* Rh2In3Sn (Fmm2): HSE06 (remark: doubtful) ΔE_mix vs. I4/mcm RhSn2 and I4/mcm RhIn2 2.657 meV per atom